First-principles data

## decomposition of surface-bound Al(CH₃O)Cl to surface-bound AlCl and CH₃O on aluminum-terminated Al₃Ta(110)
RPBE//rev-vdW-DF2 results
remark: this method puts whole depositions too far uphill
energy change of the surface reaction, each species adsorbed on its own: 0.73 eV

## clean Ru(0001), reaction C3H7O* → C3H6O + H* at a full inhibitor layer of isopropanol (bound by iPrOH → C3H7O* + ½ H2; 3.8 per nm²), 1.57 nm² cell
RPBE//r2SCAN+rVV10 results
remark: r2SCAN+rVV10 missed its lab check on layers' densities and losses
ΔE_rxn to the adsorbed products: -0.09 eV
ΔE_rxn to the separated products: -0.56 eV
E_des of the gaseous product: -0.47 eV

## the reaction cyclo[CCCCHCH(O)CH]* + O* → cyclo[CCCCCH(O)CH]* + OH* on Mo(110)
RPBE//rev-vdW-DF2 results
remark: not checked against measurements
energy change of the surface reaction, each species adsorbed on its own: 0.99 eV

## the reaction cyclo[C(CCH2)CHCHCHCH]* → cyclo[C(CCH2)CCHCHCH]* + H* on Ru/Si-terminated CsCl-type RuSi(110)
rev-vdW-DF2 results
remark: not checked against measurements
energy change of the surface reaction, each species adsorbed on its own: -0.07 eV

## methylated amorphous SiO2 (a model of SiOCH), with 2.8 Si-CH3 and 1.4 OH per nm², reaction OH* + iPrOH → OiPr* + H2O (iPrOH = isopropanol), 1.45 nm² cell
ωB97M-V//r2SCAN+rVV10 results
remark: not checked against measurements; one patch of a glass that a learned potential made; the slab may have a lower form
ΔEr for forming the adsorbed products from the non-interacting reactants: -0.60 eV
ΔEr for non-interacting reactants going to non-interacting products: -0.33 eV
E_des of the gaseous product: 0.27 eV

## the reaction SiH4* → SiH3* + H* on Si-terminated TiSi(210) (axes b < c < a)
RPBE//rev-vdW-DF2 results
remark: not checked against measurements
energy change of the surface reaction, each species adsorbed on its own: 0.03 eV

## amorphous Al₂O₃ surface with an OH density of 7.2 nm⁻², reaction O-H* + HBpin → O-B(pin)* + H2 (HBpin = pinacolborane), 1.11 nm² cell
ωB97M-V//r2SCAN+rVV10 results
remark: not checked against measurements; one patch of a glass that a learned potential made; other bonds change too; the slab has a lower form
ΔEr for forming the adsorbed products from the non-interacting reactants: -1.78 eV
ΔEr for non-interacting reactants going to non-interacting products: -1.67 eV
E_des of the gaseous product: 0.11 eV

## clean Cu(111), reaction RuCp2 → C10H9Ru* + H* (by C-H scission; RuCp2 = bis(cyclopentadienyl)ruthenium) at a full inhibitor layer of aniline (bound by aniline → C6H6N* + ½ H2; 5.4 per nm²), less one molecule per cell,, 1.48 nm² cell
rev-vdW-DF2//r2SCAN+rVV10 results
remark: not checked against measurements
ΔEr for forming the adsorbed products from the non-interacting reactants: 2.33 eV